DFT results

Crystal, Case, Functional, Remark, Binding energy (positive if bound) relative to 2 separate atoms of interstitial H 5.0 Å into the amorphous InGaZnO4 (Fermi level at mid-gap of amorphous InGaZnO4) [eV]
O vacancy with 2 added H near the a-SiO₂/a-InGaZnO₄ interface (model 2), "within non-crystalline InGaZnO₄, 1.2 Å from interface no. 1", r2SCAN, "one site in one model; the defect moves or rebonds away from this site; a nearby site is lower; a lower structure may be missing; the passivant doesn't stay bonded at the defect; binding against interstitial H probably comes from the glass's unlike sites, not an attraction; an unsure charge correction; not checked against measurements", 1.14